Relaxed structures from a DFT study of an O vacancy near the interface of HfO2/SiO2 on Si0.75Ge0.25(001) strained to Si

They can include metastable forms and reference structures, such as a clean host or a free molecule. Learned potentials proposed many of the starting structures, and made any amorphous part.

A reaction's end (Ge22H6Hf33O130Si100), relaxed in r2SCAN:
291
Lattice="10.8885 0 0 0 10.8885 0 1.0626 -0.3853 38.1647" pbc="T T T"
O 2.837 2.778 0.081
O 8.305 8.149 0.128
Si 4.046 3.872 0.225
Si 9.474 9.28 0.202
Si 1.591 1.759 0.331
Si 1.996 7.068 0.296
Si 4.064 9.402 0.286
Si 7.202 6.991 0.403
Si 7.501 1.813 0.49
Si 9.139 3.584 0.49
Ge 2.822 0.069 1.549
Si 0.24 8.149 1.503
Si 8.513 0.063 1.639
Si 5.673 2.785 1.612
Si 3.068 5.518 1.642
Ge 5.584 8.192 1.633
Ge 8.299 5.402 1.739
Ge 0.064 2.767 1.769
Si 4.289 1.39 2.944
Ge 1.553 4.225 3.002
Si 9.803 6.804 2.968
Si 1.513 9.535 2.976
Ge 7.015 9.627 2.974
Si 6.909 4.105 3.139
Si 4.33 6.82 3.115
Si 9.76 1.308 3.181
Si 5.608 0.057 4.38
Si 8.339 2.729 4.434
Ge 2.927 2.751 4.365
Si 0.196 5.523 4.441
Si 2.905 8.215 4.376
Ge 8.397 8.175 4.355
Si 0.252 -0.03 4.477
Si 5.644 5.487 4.52
Si 1.581 1.384 5.812
Si 6.967 1.385 5.763
Si 4.251 4.122 5.794
Si 9.726 4.114 5.788
Si 7.034 6.847 5.831
Si 1.558 6.871 5.764
Si 9.734 9.536 5.784
Si 4.278 9.566 5.776
Ge 8.348 0.021 7.146
Si 2.959 0.06 7.177
Ge 5.604 2.736 7.158
Si 0.201 2.751 7.168
Ge 2.895 5.498 7.169
Si 8.401 5.492 7.182
Si 5.649 8.213 7.173
Ge 11.062 8.167 7.183
Si 9.727 1.39 8.535
Si 4.282 1.391 8.601
Si 1.531 4.125 8.561
Ge 6.992 4.139 8.557
Si 4.306 6.837 8.551
Si 9.714 6.819 8.613
Ge 1.561 9.589 8.558
Si 6.998 9.556 8.572
Si 11.027 0.028 9.926
Si 5.683 0.051 9.947
Si 2.931 2.812 9.918
Ge 8.355 2.718 9.966
Si 5.616 5.487 9.955
Si 11.082 5.465 9.966
Ge 2.955 8.191 9.967
Si 8.351 8.208 9.957
Si 1.531 1.425 11.162
Si 9.696 4.128 11.312
Si 1.55 6.825 11.341
Si 6.969 6.85 11.294
Si 4.363 9.583 11.298
Si 6.994 1.365 11.415
Si 4.292 4.132 11.372
Si 9.684 9.573 11.368
Ge 2.944 0.125 12.518
Ge 11.047 2.685 12.602
Si 2.955 5.546 12.724
Ge 8.305 5.487 12.7
Si 11.086 8.207 12.69
Si 8.334 0.008 12.828
Si 5.645 2.75 12.777
Ge 5.676 8.216 12.758
Si 1.627 9.627 13.894
Ge 1.561 4.094 13.952
Si 4.276 1.339 14.087
Si 9.744 1.354 14.129
Si 9.724 6.864 14.06
Si 6.956 4.125 14.183
Si 4.219 6.937 14.183
Ge 7.028 9.545 14.368
Si 0.54 0.206 15.337
Si 2.66 2.511 15.279
Si 10.878 5.244 15.253
Si 8.664 3.005 15.386
Si 3.243 8.782 15.356
Si 5.04 10.429 15.416
Si 5.812 5.795 15.457
Si 8.255 7.841 15.623
O 1.569 1.399 15.801
O 9.775 4.143 15.825
O 7.055 6.772 15.87
H 0.722 5.909 16.349
O 3.161 3.283 16.62
O 8.082 2.253 16.715
O 11.178 10.248 16.732
H 5.269 -0.025 16.825
O 2.458 8.631 16.824
O 5.108 5.506 16.902
O 8.916 8.031 17.122
Si 1.269 9.346 17.686
O 5.839 3.16 17.752
Si 7.362 2.695 18.1
Si 2.672 3.45 18.149
O 1.321 4.318 18.206
Si 5.233 4.586 18.215
O 9.993 5.848 18.225
Si 9.785 7.459 18.372
O 11.22 8.221 18.388
O 9.988 3.139 18.676
H 7.927 3.882 18.699
O 2.593 1.981 18.795
H 10.582 2.382 18.76
O 1.986 10.273 18.812
O 3.793 4.338 18.895
Si 10.763 4.566 18.873
O 7.234 1.438 19.093
O 6.135 5.309 19.351
Si 2.064 0.749 19.684
O 8.993 7.725 19.79
O 11.42 1.191 20.041
O 6.636 10.013 20.162
Si 7.448 0.528 20.393
O 10.88 4.869 20.448
O 9.062 0.304 20.541
Si 6.439 5.104 20.926
O 2.923 0.562 21.03
Si 10.336 1.013 21.211
O 7.882 4.5 21.302
Si 9.204 7.976 21.378
Hf 5.988 8.743 21.491
O 5.301 4.127 21.581
O 6.39 6.611 21.567
O 10.372 8.951 21.711
O 7.026 1.19 21.798
O 3.256 5.729 21.82
O 10.051 2.422 22.035
Hf 9.786 4.468 21.982
O 4.123 8.204 22.027
O 9.354 6.574 22.241
O 7.859 8.529 22.218
O 2.873 3.113 22.325
Si 3.907 4.341 22.341
O 1.531 7.661 22.317
O 10.968 0.255 22.498
Si 2.999 7.153 22.525
O 5.367 10.255 22.738
Hf 3.163 1.011 22.946
O 11.325 4.802 23.321
Hf 0.68 9.21 23.278
Hf 7.595 6.593 23.449
O 2.565 9.936 23.438
Hf 6.573 0.813 23.693
O 4.91 1.939 23.751
O 1.589 1.785 23.868
O 3.854 4.578 24.001
O 6.482 4.982 23.969
Hf 10.435 1.516 24.121
O 8.41 1.942 24.145
O 8.883 4.827 24.094
O 5.877 7.585 24.128
O 3.34 7.184 24.201
Hf 1.864 3.797 24.335
Hf 4.425 9.168 24.277
O 11.455 7.806 24.819
Hf 10.434 6.007 24.894
O 8.711 7.404 24.93
O 10.648 10.579 24.896
Hf 7.513 3.576 25.15
Hf 5.048 5.905 25.128
O 6.212 10.109 25.051
O 3.713 0.311 25.205
O 11.012 3.047 25.415
O 1.384 5.454 25.636
O 6.591 1.639 25.701
Hf 4.554 2.174 25.883
O 2.726 2.979 26.055
O 5.598 3.987 26.073
Hf 2.158 7.29 26.166
O 3.719 8.745 26.184
O 6.687 6.261 26.474
O 3.767 5.997 26.656
O 8.604 9.74 26.666
O 9.788 5.973 26.765
Hf 6.82 -0.273 26.911
Hf 8.296 7.559 26.93
Hf 10.522 10.392 26.948
O 1.457 0.751 27.008
O 8 3.734 27.045
O 1.283 9.094 27.024
Hf 3.02 10.447 27.057
O 9.924 1.427 27.184
Hf 0.941 2.69 27.316
O 4.698 0.854 27.504
O 6.498 8.791 27.716
Hf 6.508 4.889 28.031
O 1.953 6.882 28.227
O 9.975 7.923 28.172
O 7.268 1.106 28.345
O 10.389 3.892 28.354
Hf 8.875 2.473 28.526
O 2.244 3.766 28.473
O 4.909 3.634 28.589
Hf 3.381 5.447 28.643
O 8.02 6.149 28.693
Hf 9.952 5.833 28.906
O 5.226 6.359 29.001
O 2.772 9.698 29.02
O 10.619 10.312 29.03
Hf 0.835 8.488 29.133
Hf 5.6 1.853 29.358
O 0.923 1.846 29.501
O 7.299 3.448 29.55
Hf 5.766 8.299 29.544
O 5.412 10.462 29.817
O 3.729 1.485 30.046
O 11.068 6.915 30.267
O 9.277 1.861 30.422
Hf 2.356 2.947 30.356
O 2.91 5.087 30.532
O 7.382 8.18 30.523
Hf 10.898 0.47 30.739
Hf 3.608 10.34 30.673
O 9.535 4.649 30.887
O 4.401 8.447 31.041
O 0.917 9.341 31.041
O 5.847 2.49 31.389
Hf 7.926 3.226 31.544
O 1.946 0.839 31.754
O 1.051 3.67 31.803
Si 10.572 4.486 32.106
Si 7.709 8.384 32.092
O 3.497 3.358 32.227
O 7.071 4.911 32.223
Hf 11.162 7.85 32.298
O 9.878 0.077 32.431
O 2.39 7.193 32.412
O 9.169 7.823 32.358
O 7.461 9.932 32.464
Hf 2.51 5.165 32.612
Si 4.831 2.583 32.667
O 7.801 1.688 32.776
O 11.231 5.795 32.775
O 6.496 7.572 32.907
O 3.21 9.819 32.851
O 4.263 1.097 33.036
Si 8.404 0.229 33.074
Si 2.748 0.458 33.142
O 4.72 5.923 33.09
Hf 4.051 7.932 33.113
O 9.749 3.57 33.205
Si 6.37 5.918 33.239
O 5.438 3.305 33.999
O 11.193 8.707 34.086
O 1.923 0.766 34.46
O 2.434 5.175 34.575
O 8.255 0.05 34.698
O 7.18 5.82 34.653
Si 9.971 3.42 34.868
O 3.411 7.588 34.969
O 11.499 2.87 35.203
O 8.778 2.492 35.405
O 9.632 4.9 35.409
O 9.253 7.455 35.392
O 3.481 2.531 35.476
Si 5.107 2.786 35.528
Si 10.752 8.124 35.518
Si 1.949 1.95 35.58
Si 8.483 6.046 35.611
Si 2.433 6.427 35.596
Si 7.797 1.225 35.709
O 6.185 1.552 35.662
O 11.813 6.959 35.875
O 5.44 3.782 36.779
O 10.811 9.2 36.767
O 1.851 1.266 37.045
O 2.842 5.86 37.068
O 7.87 5.974 37.113
O 8.12 0.766 37.214
H 5.779 9.592 37.245
H 10.7 3.634 37.336
O 4.012 7.92 37.971

A reaction's end (Ge22H6Hf33O130Si100), relaxed in r2SCAN:
291
Lattice="10.8885 0 0 0 10.8885 0 1.0626 -0.3853 38.1647" pbc="T T T"
O 2.843 2.786 0.084
O 8.312 8.154 0.13
Si 4.053 3.879 0.222
Si 9.481 9.286 0.2
Si 1.597 1.766 0.332
Si 2.004 7.075 0.294
Si 4.072 9.409 0.284
Si 7.209 6.996 0.403
Si 7.508 1.819 0.489
Si 9.147 3.592 0.489
Ge 2.831 0.077 1.548
Si 0.249 8.157 1.502
Si 8.522 0.07 1.638
Si 5.682 2.794 1.61
Si 3.077 5.526 1.64
Ge 5.593 8.2 1.632
Ge 8.308 5.41 1.739
Ge 0.071 2.776 1.769
Si 4.298 1.399 2.944
Ge 1.562 4.234 3.001
Si 9.812 6.813 2.967
Si 1.522 9.544 2.975
Ge 7.024 9.636 2.972
Si 6.918 4.113 3.139
Si 4.338 6.829 3.114
Si 9.769 1.316 3.18
Si 5.618 0.066 4.379
Si 8.349 2.738 4.435
Ge 2.937 2.762 4.364
Si 0.206 5.533 4.44
Si 2.915 8.224 4.375
Ge 8.407 8.185 4.354
Si 0.262 -0.02 4.476
Si 5.655 5.498 4.52
Si 1.592 1.395 5.811
Si 6.978 1.394 5.764
Si 4.262 4.133 5.794
Si 9.737 4.124 5.787
Si 1.569 6.881 5.764
Si 7.045 6.858 5.831
Si 9.744 9.547 5.783
Si 4.288 9.576 5.775
Ge 8.36 0.031 7.147
Si 2.971 0.072 7.175
Ge 5.617 2.747 7.158
Si 0.213 2.763 7.169
Ge 2.908 5.51 7.17
Si 8.414 5.503 7.181
Si 5.661 8.224 7.174
Ge 11.074 8.178 7.182
Si 9.739 1.402 8.537
Si 4.293 1.404 8.6
Si 1.544 4.138 8.562
Ge 7.006 4.151 8.556
Si 4.318 6.85 8.553
Si 9.726 6.831 8.612
Ge 1.573 9.601 8.556
Si 7.011 9.566 8.574
Si 11.04 0.039 9.925
Si 5.696 0.065 9.945
Si 2.946 2.825 9.918
Ge 8.368 2.734 9.968
Si 5.631 5.498 9.955
Si 11.097 5.481 9.967
Ge 2.969 8.208 9.966
Si 8.362 8.214 9.959
Si 1.546 1.436 11.159
Si 9.712 4.144 11.313
Si 1.567 6.842 11.341
Si 6.982 6.856 11.301
Si 4.378 9.598 11.298
Si 7.005 1.381 11.415
Si 4.31 4.145 11.375
Si 9.696 9.582 11.365
Ge 2.964 0.145 12.518
Ge 11.066 2.701 12.597
Ge 8.32 5.494 12.711
Si 2.977 5.565 12.722
Si 11.101 8.222 12.69
Si 8.342 0.018 12.818
Si 5.658 2.762 12.788
Ge 5.689 8.229 12.759
Ge 1.585 4.11 13.943
Si 1.642 9.65 13.887
Si 4.283 1.359 14.1
Si 9.75 1.368 14.111
Si 9.734 6.884 14.065
Si 6.962 4.138 14.205
Si 4.234 6.955 14.189
Ge 7.037 9.564 14.364
Si 10.899 5.258 15.234
Si 0.552 0.237 15.32
Si 2.675 2.544 15.3
Si 8.676 3.005 15.39
Si 3.246 8.797 15.356
Si 5.048 10.441 15.419
Si 5.837 5.826 15.467
Si 8.275 7.88 15.627
O 1.563 1.443 15.793
O 9.817 4.128 15.822
O 7.083 6.799 15.877
H 0.75 5.912 16.328
O 3.171 3.305 16.647
O 11.187 10.282 16.708
H 5.286 -0.017 16.827
O 8.232 2.256 16.787
O 2.444 8.639 16.81
O 5.147 5.529 16.918
O 8.937 8.102 17.118
H 10.166 2.947 17.65
O 5.975 3.196 17.662
Si 1.29 9.411 17.677
Si 7.377 2.541 18.148
Si 2.714 3.529 18.185
Si 5.337 4.58 18.201
O 10.088 5.962 18.206
O 1.486 4.57 18.253
Si 9.807 7.551 18.38
O 11.221 8.345 18.436
O 10.205 3.239 18.562
O 2.068 10.357 18.736
Si 10.876 4.684 18.845
O 2.51 2.09 18.851
O 3.93 4.292 18.919
O 7.063 1.189 18.963
H 8.007 3.491 19.036
O 6.269 5.254 19.339
Si 2.049 0.79 19.68
O 8.978 7.748 19.785
O 11.403 1.078 20.078
O 6.605 9.887 20.188
Si 7.374 0.431 20.355
O 10.856 4.858 20.435
O 8.998 0.309 20.495
Si 6.455 5.076 20.937
O 2.944 0.585 21.007
Si 10.28 0.986 21.192
O 7.875 4.479 21.383
Si 9.197 7.97 21.377
O 5.285 4.121 21.564
O 6.376 6.586 21.559
Hf 5.96 8.681 21.557
O 6.949 1.147 21.737
O 10.379 8.932 21.688
O 3.233 5.717 21.823
O 10.031 2.412 22.004
Hf 9.798 4.449 21.985
O 4.072 8.191 22.021
O 9.353 6.56 22.229
O 7.863 8.504 22.244
O 2.868 3.106 22.33
Si 3.9 4.336 22.339
O 1.49 7.627 22.355
O 10.842 0.223 22.52
Si 2.964 7.135 22.538
O 5.307 10.255 22.745
Hf 3.161 0.996 22.92
O 11.325 4.79 23.321
Hf 11.535 9.204 23.288
Hf 7.607 6.571 23.445
O 2.528 9.934 23.428
Hf 6.551 0.802 23.662
O 4.899 1.934 23.747
O 1.561 1.761 23.829
O 3.851 4.573 23.998
O 6.475 4.974 23.972
Hf 10.411 1.498 24.117
O 8.385 1.93 24.111
O 8.885 4.814 24.104
O 5.863 7.586 24.082
O 3.327 7.178 24.212
Hf 1.859 3.77 24.325
Hf 4.392 9.172 24.288
O 11.438 7.8 24.839
Hf 10.436 5.991 24.901
O 8.704 7.389 24.93
O 10.651 10.572 24.914
O 6.206 10.103 25.035
Hf 7.502 3.562 25.14
Hf 5.041 5.906 25.12
O 3.705 0.288 25.206
O 11.01 3.034 25.409
O 1.383 5.439 25.636
O 6.585 1.627 25.687
Hf 4.55 2.163 25.874
O 2.718 2.957 26.042
O 5.589 3.978 26.07
Hf 2.149 7.278 26.172
O 3.712 8.733 26.197
O 6.674 6.264 26.467
O 3.765 5.986 26.655
O 8.6 9.73 26.662
O 9.786 5.967 26.77
Hf 8.292 7.553 26.929
Hf 6.817 10.612 26.895
O 1.453 0.744 27.022
O 7.992 3.726 27.036
O 1.28 9.088 27.034
Hf 10.517 10.383 26.957
Hf 3.015 10.44 27.066
O 9.917 1.42 27.182
Hf 0.934 2.683 27.311
O 4.693 0.851 27.5
O 6.491 8.792 27.712
Hf 6.501 4.883 28.021
O 1.946 6.871 28.231
O 9.97 7.92 28.174
O 7.261 1.102 28.334
O 10.382 3.886 28.352
Hf 8.868 2.467 28.522
O 2.241 3.755 28.467
O 4.904 3.633 28.59
Hf 3.38 5.438 28.642
O 8.012 6.144 28.686
Hf 9.946 5.827 28.907
O 5.222 6.356 28.999
O 2.77 9.69 29.028
O 10.613 10.305 29.038
Hf 0.831 8.481 29.137
Hf 5.596 1.847 29.352
O 0.914 1.843 29.507
O 7.294 3.444 29.545
Hf 5.764 8.296 29.54
O 5.41 10.461 29.819
O 3.724 1.481 30.043
O 11.061 6.909 30.27
O 9.266 1.854 30.42
Hf 2.351 2.941 30.354
O 2.903 5.08 30.531
O 7.379 8.178 30.521
Hf 10.893 0.466 30.743
Hf 3.607 10.337 30.676
O 9.532 4.642 30.887
O 4.403 8.444 31.042
O 0.913 9.335 31.045
O 5.844 2.485 31.385
Hf 7.921 3.22 31.539
O 1.945 0.833 31.757
O 1.049 3.665 31.805
Si 10.57 4.48 32.107
Si 7.706 8.383 32.09
O 3.494 3.353 32.227
O 7.071 4.906 32.224
Hf 11.159 7.844 32.298
O 9.875 0.078 32.436
O 2.389 7.187 32.41
O 9.166 7.821 32.359
O 7.458 9.93 32.465
Hf 2.507 5.159 32.611
Si 4.829 2.578 32.665
O 7.796 1.686 32.779
O 11.228 5.789 32.776
O 6.494 7.568 32.906
O 3.21 9.814 32.854
O 4.262 1.093 33.036
Si 8.399 0.228 33.076
Si 2.747 0.454 33.145
O 4.72 5.918 33.092
Hf 4.051 7.926 33.11
O 9.748 3.565 33.207
Si 6.37 5.915 33.239
O 5.438 3.301 33.997
O 11.195 8.704 34.086
O 1.926 0.764 34.464
O 2.433 5.174 34.575
O 8.25 0.048 34.701
O 7.181 5.819 34.654
Si 9.971 3.418 34.868
O 3.411 7.587 34.968
O 11.499 2.869 35.205
O 8.78 2.491 35.409
O 9.632 4.898 35.411
O 9.255 7.455 35.393
O 3.482 2.532 35.478
Si 5.108 2.787 35.527
Si 10.754 8.124 35.518
Si 1.95 1.95 35.581
Si 8.485 6.045 35.61
Si 2.434 6.427 35.596
Si 7.797 1.225 35.711
O 6.185 1.553 35.667
O 11.815 6.958 35.88
O 5.443 3.786 36.776
O 10.815 9.202 36.765
O 1.855 1.269 37.049
O 2.848 5.864 37.069
O 7.874 5.977 37.115
O 8.122 0.768 37.218
H 5.787 9.6 37.244
H 10.71 3.645 37.337
O 4.02 7.927 37.97

A reaction's end (Ge22H6Hf33O130Si100), relaxed in r2SCAN:
291
Lattice="10.8885 0 0 0 10.8885 0 1.0626 -0.3853 38.1647" pbc="T T T"
O 2.838 2.756 0.084
O 8.305 8.128 0.133
Si 4.044 3.853 0.229
Si 9.471 9.262 0.206
Si 1.588 1.74 0.327
Si 1.992 7.047 0.295
Si 4.063 9.38 0.287
Si 7.199 6.973 0.403
Si 7.496 1.792 0.488
Si 9.135 3.561 0.49
Ge 2.816 0.046 1.545
Si 0.235 8.124 1.503
Si 8.504 0.04 1.639
Si 5.668 2.76 1.612
Si 3.059 5.494 1.642
Ge 5.579 8.167 1.634
Ge 8.292 5.378 1.736
Ge 0.058 2.74 1.767
Si 4.283 1.362 2.942
Ge 1.546 4.197 3.001
Si 9.797 6.776 2.965
Si 1.509 9.509 2.973
Ge 7.01 9.601 2.974
Si 6.904 4.078 3.137
Si 4.324 6.793 3.114
Si 9.755 1.28 3.178
Si 5.599 0.026 4.377
Ge 2.919 2.72 4.361
Si 8.331 2.699 4.43
Si 0.186 5.49 4.439
Ge 8.39 8.144 4.352
Si 2.898 8.185 4.373
Si 5.636 5.456 4.517
Si 0.244 10.827 4.473
Si 1.574 1.35 5.808
Si 6.96 1.353 5.758
Si 4.244 4.088 5.79
Si 9.717 4.079 5.785
Si 1.55 6.837 5.758
Si 7.027 6.813 5.827
Si 4.271 9.532 5.773
Si 9.727 9.502 5.779
Ge 8.339 -0.015 7.138
Si 2.949 0.023 7.173
Ge 5.594 2.698 7.152
Si 11.079 2.712 7.162
Ge 2.887 5.462 7.163
Si 8.39 5.453 7.178
Ge 11.053 8.129 7.177
Si 5.64 8.175 7.169
Si 9.72 1.346 8.53
Si 4.295 6.8 8.547
Si 4.274 1.351 8.595
Si 1.522 4.086 8.55
Ge 6.977 4.101 8.551
Si 9.706 6.779 8.606
Ge 1.553 9.546 8.552
Si 6.991 9.518 8.563
Si 5.671 0.004 9.94
Si 11.015 -0.024 9.921
Si 2.918 2.77 9.906
Si 8.339 8.163 9.946
Ge 8.341 2.676 9.952
Si 5.598 5.445 9.952
Si 11.078 5.426 9.957
Ge 2.945 8.15 9.966
Si 1.526 1.372 11.146
Si 9.685 4.087 11.289
Si 1.543 6.781 11.341
Si 6.953 6.813 11.284
Si 4.354 9.537 11.299
Si 6.984 1.319 11.399
Si 4.266 4.092 11.367
Si 9.676 9.512 11.364
Ge 2.935 0.08 12.517
Ge 11.033 2.635 12.567
Si 5.625 2.704 12.749
Si 2.936 5.505 12.739
Ge 8.303 5.454 12.673
Si 11.077 8.147 12.701
Si 8.318 -0.052 12.806
Ge 5.66 8.163 12.765
Ge 1.523 4.035 13.936
Si 1.624 9.574 13.893
Si 4.27 1.302 14.079
Si 9.747 1.285 14.085
Si 6.942 4.09 14.126
Si 9.712 6.795 14.076
Si 4.215 6.882 14.211
Ge 7.022 9.497 14.361
Si 0.539 0.164 15.324
Si 2.649 2.477 15.262
Si 8.595 2.895 15.302
Si 10.82 5.129 15.265
Si 3.243 8.749 15.368
Si 5.041 10.394 15.408
Si 5.831 5.731 15.465
Si 8.252 7.803 15.628
O 1.57 1.356 15.777
O 9.695 4.027 15.86
O 7.055 6.731 15.879
H 0.671 5.772 16.365
O 7.896 2.081 16.561
O 3.126 3.274 16.592
O 11.174 10.232 16.727
H 5.271 -0.058 16.817
O 2.465 8.64 16.843
O 5.156 5.37 16.895
O 8.92 8.017 17.12
H 8.636 4.428 17.539
Si 1.275 9.366 17.701
Si 7.269 2.675 17.938
O 5.687 3.018 17.959
Si 2.636 3.411 18.128
O 7.872 4.177 18.066
O 1.217 4.155 18.185
Si 5.183 4.538 18.271
O 10.07 5.893 18.254
Si 9.798 7.49 18.386
O 11.223 8.257 18.413
O 2.684 1.944 18.774
H 9.897 3.385 18.785
O 1.977 10.289 18.831
O 3.687 4.391 18.858
Si 10.743 4.562 18.937
O 7.487 1.631 19.132
O 6.006 5.329 19.413
Si 2.076 0.775 19.69
O 8.992 7.765 19.793
O 0.569 1.276 20.049
O 6.665 10.145 20.126
Si 7.518 0.633 20.397
O 10.927 4.871 20.5
O 9.107 0.318 20.603
O 2.936 0.583 21.039
Si 6.433 5.132 20.952
Si 10.391 1.059 21.216
O 7.893 4.528 21.276
Si 9.211 8.015 21.383
Hf 6.019 8.82 21.428
O 5.326 4.14 21.644
O 6.413 6.649 21.581
O 10.384 8.978 21.728
O 7.048 1.284 21.79
O 3.295 5.765 21.825
Hf 9.777 4.498 22.011
O 4.178 8.242 22.036
O 10.07 2.454 22.056
O 9.35 6.611 22.242
O 7.86 8.586 22.198
O 2.87 3.154 22.336
O 1.578 7.713 22.293
Si 3.917 4.37 22.363
O 11.036 0.296 22.497
Si 3.04 7.193 22.52
O 5.431 10.279 22.717
Hf 3.159 1.052 22.95
O 11.331 4.848 23.336
Hf 0.714 9.243 23.271
O 2.602 9.967 23.438
Hf 7.591 6.638 23.456
Hf 6.593 0.865 23.678
O 4.916 1.965 23.743
O 1.602 1.826 23.895
O 3.858 4.608 24.022
O 6.496 5.019 23.98
Hf 10.452 1.545 24.124
O 8.892 4.864 24.094
O 8.426 1.98 24.153
O 3.363 7.217 24.197
O 5.898 7.614 24.173
Hf 4.461 9.199 24.263
Hf 1.868 3.839 24.35
O 11.478 7.837 24.806
Hf 10.442 6.047 24.899
O 8.725 7.442 24.935
O 10.659 10.605 24.891
O 6.227 10.156 25.041
Hf 5.061 5.935 25.142
O 3.723 0.352 25.209
Hf 7.526 3.611 25.162
O 11.014 3.08 25.423
O 6.6 1.679 25.695
O 1.39 5.491 25.65
Hf 4.561 2.205 25.879
O 2.735 3.014 26.068
O 5.61 4.019 26.083
Hf 2.175 7.326 26.163
O 3.735 8.782 26.172
O 6.702 6.285 26.489
O 3.777 6.032 26.663
O 8.615 9.767 26.668
O 9.791 6 26.768
Hf 6.832 -0.242 26.904
Hf 8.305 7.588 26.935
Hf 10.534 10.419 26.943
O 1.466 0.777 27.006
O 1.295 9.121 27.02
O 8.011 3.761 27.057
Hf 3.034 10.478 27.051
O 9.932 1.452 27.184
Hf 0.949 2.716 27.319
O 4.709 0.887 27.503
O 6.504 8.824 27.713
Hf 6.517 4.915 28.044
O 1.965 6.914 28.228
O 9.984 7.948 28.175
O 7.276 1.132 28.342
O 10.396 3.915 28.359
Hf 8.885 2.495 28.529
O 2.247 3.796 28.478
O 4.914 3.663 28.599
Hf 3.388 5.475 28.646
O 8.029 6.173 28.705
Hf 9.96 5.856 28.908
O 5.233 6.387 29.005
O 2.783 9.724 29.017
O 10.631 10.336 29.027
Hf 0.845 8.511 29.132
Hf 5.607 1.876 29.357
O 0.93 1.869 29.501
Hf 5.77 8.328 29.541
O 7.305 3.466 29.555
O 5.418 10.488 29.819
O 3.735 1.508 30.045
O 11.077 6.936 30.268
O 9.284 1.879 30.425
Hf 2.364 2.97 30.354
O 2.917 5.112 30.535
O 7.385 8.2 30.52
Hf 10.906 0.49 30.737
Hf 3.613 10.363 30.672
O 9.539 4.666 30.892
O 4.408 8.47 31.043
O 0.926 9.361 31.041
O 5.854 2.504 31.392
Hf 7.933 3.241 31.546
O 1.952 0.857 31.752
O 1.058 3.69 31.804
Si 10.578 4.503 32.11
Si 7.712 8.401 32.089
O 3.504 3.377 32.225
O 7.073 4.925 32.222
Hf 11.165 7.869 32.295
O 9.884 0.088 32.427
O 2.393 7.212 32.413
O 9.173 7.84 32.355
O 7.463 9.949 32.459
Hf 2.516 5.183 32.608
Si 4.835 2.599 32.667
O 7.81 1.702 32.779
O 11.234 5.813 32.777
O 6.501 7.587 32.907
O 3.213 9.835 32.854
O 4.264 1.115 33.037
Si 8.41 0.241 33.07
Si 2.751 0.474 33.141
O 4.723 5.941 33.087
Hf 4.054 7.949 33.114
O 9.757 3.582 33.207
Si 6.372 5.934 33.236
O 5.438 3.317 34.003
O 11.192 8.716 34.09
O 1.921 0.777 34.456
O 2.438 5.18 34.571
O 8.262 0.055 34.693
O 7.18 5.83 34.651
Si 9.974 3.426 34.869
O 3.415 7.593 34.971
O 11.502 2.879 35.208
O 8.783 2.496 35.409
O 9.632 4.904 35.414
O 9.253 7.458 35.395
O 3.482 2.534 35.48
Si 5.109 2.788 35.528
Si 10.753 8.126 35.519
Si 1.95 1.955 35.58
Si 8.482 6.049 35.61
Si 2.436 6.43 35.593
Si 7.801 1.228 35.704
O 6.188 1.555 35.657
O 11.817 6.962 35.874
O 5.44 3.775 36.788
O 10.809 9.193 36.775
O 1.85 1.26 37.041
O 2.838 5.849 37.063
O 7.864 5.968 37.11
O 8.118 0.757 37.208
H 5.781 9.568 37.246
H 10.696 3.612 37.337
O 4.01 7.898 37.976
